Computed values

When Mo4O24P5 [Cc] is calculated with HSE06, the theoretical minimum direct band gap is 1.43 eV.
When Li4K2SbP [Pmm2] is calculated with HSE06, the theoretical minimum direct band gap is 1.33 eV, the theoretical SOC-corrected band gap is 1.31 eV and the theoretical minimum direct band gap with spin-orbit coupling is 1.31 eV.
When TaK3Se2S2 [Fmm2] is calculated with HSE06, the theoretical minimum direct band gap is 3.14 eV, the theoretical SOC-corrected band gap is 3.10 eV and the theoretical minimum direct band gap with spin-orbit coupling is 3.10 eV.
We ran HSE06 on VOF3 [P212121] and found that its theoretical minimum direct band gap is 4.94 eV and its theoretical SOC-corrected band gap is 4.91 eV.